We ran HISS on a Si dangling bond plus Cl, back-bonded to two Si and one O, near the interface of a HfO<sub>2</sub>/SiO<sub>2</sub> stack on Si(001) (0.5 Å inside the Si from interface 4, where its bottom (001) surface meets SiO<sub>2</sub>) (remark: one site in one model; shallow levels aren't counted; a lower structure may be missing) and found that its stable charge state throughout the Si band gap is 0.00 e. When a Cl atom (bonded to 3 Ta of the surface; one of 2 alike) of reacted Cl2 (split into 2 × Cl (on Ta)) on bare Ta(110) (coverage 0.81 per nm²) is calculated with RPBE ΔSCF on r2SCAN+rVV10 geometries (remark: not checked against measurements; other products may be lower), the Cl 2p3/2 XPS BE shift (ref. Cl bonded to Cl in Cl<sub>2</sub> gas, adsorbate-free surface WF added) is -3.44 eV. We ran r2SCAN on HSE06 geometries on a F substitutional on C neighboring a vanadium substitutional on Si in 4H-silicon carbide (4H polytype, charge +1, spin 3/2, on the hexagonal site of C and the quasi-cubic site of Si, about C1 symmetry, nucleus: V with 3 C at 2.00 to 2.04 Å and 1 F at 2.05 Å, part of the defect and with the most spin) (remark: not checked against measurements; this charge is never the stable one; a state with opposed spins is lower; the ground state is unsure; the sign means little, as η is near 1) and found that its vanadium-51 quadrupolar coupling C<sub>Q</sub> is -5.58 MHz. We ran LAK on r2SCAN geometries on F-43m InSb containing 2.3×10²⁰ cm⁻³ of C_Sb defects (1.56% of Sb sites) (periodically arranged neutral impurities, cell dimensions from r2SCAN+rVV10 for the undoped crystal, no spin-orbit interaction) (remark: not checked against measurements) and found that its energy shift of the top of the valence band on doping, with the cores of the host atoms lined up is 0.008 eV, its retained spectral weight at the valence band maximum (VBM) is 98 %, its projection of the VBM state onto C is 0.6 %, its ΔE<sub>C</sub> on doping (host-core aligned) is -0.132 eV, its band-unfolding weight of the CBM state is 87 % and its proportion of the CBM wavefunction residing on C is 1.9 %.